DFT (PBEsol) gives the band of the rock of NH2 bonded to Si (2 modes per cell) at the reacting site before the step N-H* + SiMe3Cl → N-SiMe3* + HCl on β-Si3N4(0001) functionalized with NH2 at 6.0/nm² and NH at 6.0/nm² (simulation cell of 1.5 nm²) (remark: not checked against measurements) an infrared intensity (per cell, field normal to the surface) of 1.0 km/mol.

DFT (PBEsol) gives the band of the symmetric N-H stretch of NH2 bonded to Hf and Si (one mode per cell) at the reacting site after the step N-H* + HfCl4 → N-HfCl3* + HCl on Si(100)-(2×1) with 0.5 ML NH2 and 0.5 ML H (one of each on every dimer, NH2 all on one side of the row) (simulation cell of 1.2 nm²) (remark: not checked against measurements; the product may have lower forms) an infrared intensity (per cell, field normal to the surface) of 5.0 km/mol.

rev-vdW-DF2 predicts that the band of the O-H stretch of hydrogen-bonded OH bonded to two Al and Hf (one mode per cell) at the reacting site after the step O-H* + Hf(OMe)4 → O-Hf(OMe)3* + MeOH on hydroxylated (0001) surface of α-Al2O3 at a bridging OH coverage of 15.3 nm⁻² (simulation cell of 1.4 nm²) (remark: not checked against measurements; the product may have lower forms) has an infrared intensity (per cell, field normal to the surface) of 0.9 km/mol.

r2SCAN+rVV10 predicts that the band of the antisymmetric deformation of GeH3 bonded to Ge (2 modes per cell) at the reacting site before the step GeH3* → GeH* + H2(g) (at the two atoms of one dimer (Ge-GeH3 and Ge-H)) on Ge(001)-2×1 with all other surface sites capped by H (simulation cell of 2.6 nm²) (remark: not checked against measurements; this method's intensities are noisy on Si and Ge, and weak ones by twofold or more) has an infrared intensity (per cell, field normal to the surface) of 0.6 km/mol.

rev-vdW-DF2 gives the band of the O-H stretch of OH bonded to two Sr (4 modes per cell) on hydroxylated tetragonal SrTiO3(001), SrO-ended, with 3.3 OH that bridge two Sr and 3.3 lattice OH per nm² (simulation cell of 1.2 nm²) (remark: not checked against measurements; the real surface's full reconstruction is left out) an infrared intensity (per cell, field normal to the surface) of 23 km/mol.

DFT (PBEsol) predicts that the band of the antisymmetric deformation of CH3 bonded to Si (6 modes per cell) at the reacting site after the step Si-H* + SiMe3(NMe2) → Si-SiMe3* + HNMe2 on H-passivated Si0.5Ge0.5(100)-2×1 surface with one H atom per dimer atom (simulation cell of 1.2 nm²) (remark: not checked against measurements; one random arrangement of the alloy; the product may have lower forms) has an infrared intensity (per cell, field normal to the surface) of 7.2 km/mol.

DFT (PBEsol) predicts that the band of the antisymmetric C-H stretch of CH3 bonded to Si (6 modes per cell) at the reacting site after the step N-H* + SiMe3(NMe2) → N-SiMe3* + HNMe2 on (101) facet of SiO2 (α-cristobalite) terminated by NH2 at an areal density of 4.9 nm⁻² (simulation cell of 1.6 nm²) (remark: not checked against measurements; one of several forms of this termination; the product may have lower forms; rough, from few k-points) has an infrared intensity (per cell, summed over both in-plane directions) of 41 km/mol.

DFT (PBEsol) predicts that the band of the O-H stretch of OH bonded to Ga (one mode per cell) at the reacting site after the step H2O(g) → OH* + H* (at an adatom and the nearest rest atom (bare Ga and bare Ga)) on clean GaN(0001)-2×2 with Ga adatoms (simulation cell of 1.0 nm²) (remark: not checked against measurements; the product may have lower forms) has an infrared intensity (per cell, field normal to the surface) of 0.1 km/mol.